Simulation summary

At the DFT-r2SCAN level, ScPt4Al (I4/mmm) shows a density of 15.41 g/cm³, an energy above competing phases of -21 meV/atom, a cohesive energy of 6.19 eV/atom and a states at Fermi level of 0.26 per eV per atom.